First-principles data

According to rev-vdW-DF2, the band of the Si-O stretch of O bonded to Mo and Si (mixed with the bend of OH bonded to Si; one mode per cell) at the reacting site before the step O-Mo(NMe2)3* → O-MoH(NMe2)2* + MeN=CH2 (earlier: Mo(NMe2)4 binds at O-H and loses NMe2 as HNMe2) on α-cristobalite SiO₂(101) surface with 4.9 single silanol groups per nm² (cell covering 1.6 square nanometres) has a mean length of the stretching bonds of 1.610 Å.